Computed values

* lead titanate (space group Amm2): r²SCAN energy relative to the Pm-3m structure -14.51 meV/atom
* sodium niobate (space group Pna21): CHGNet 0.3.0 (machine-learned potential) energy relative to the Pm-3m structure -24.10 meV/atom
* cubic lead hafnate, Pmmm initial structure: PBE0 energy relative to the Pm-3m structure 0.00 meV/atom